Computed values

Compound	Symmetry	System	Theory	Remark	Result
bulk ZnSe (F-43m) in which 1.56% of the zinc sites are occupied by sodium (impurity density 3.4×10²⁰ cm⁻³)	-	periodic dopants in charge state q = 0, undoped lattice parameters from r2SCAN, w/o SOC	DFT (r2SCAN)	the same calculation in HSE06 missed its lab check	theoretical change in the gap between the host-like VBM and CBM on doping -0.001 eV
TiSi	Pnma	Ga_Si center	RPBE on r2SCAN geometries	not checked against measurements	solution energy of Ga relative to bulk Ga and bulk Si 0.61 eV
amorphous phase of In-Ga-Zn-O with 2:3:1 cation stoichiometry	-	O atom (bonded to 2 Ga; to 2 Ga and 1 Zn without the defect; 3.49 Å from the defect) at interstitial H (charge -1; as H on metal; nearest metals Ga at 1.7 Å, Zn at 1.7 Å, Ga at 2.5 Å, In at 3.5 Å and In at 3.6 Å)	LAK on r2SCAN geometries	such values missed their lab check; a learned potential made the glass; usually not the lowest form at this charge; includes a lasting rearrangement of the glass	¹⁷O quadrupole coupling constant (C_Q) -5.89 MHz
gaseous Mn(allyl)	-	name: (allyl)manganese	binary-encounter-Bethe (BEB) theory on G0W0 levels//ωB97X-D3(BJ)	not checked against measurements	total electron-impact ionization cross section Q_ion(8 eV) 0.279 Å²; total electron-impact ionization cross section Q_ion(10 eV) 1.14 Å²; total electron-impact ionization cross section Q_ion(12 eV) 1.90 Å²; total electron-impact ionization cross section Q_ion(15 eV) 3.35 Å²; total electron-impact ionization cross section Q_ion(20 eV) 5.86 Å²; total electron-impact ionization cross section Q_ion(30 eV) 9.30 Å²